HgMgSe$_{2}$ in #26, (001) plane strained biaxially by +3.6%, remaining dimensions unchanged | MS2 | computed lowest direct bandgap 0.902 eV
TaZrCN in #25 | DFT-PBEsol | lowest optical phonon frequency at Γ (imaginary shown as negative) 151.1 cm⁻¹ | electron-phonon coupling constant λ 0.345 | mean free path of electrons at 300 K 9.800 nm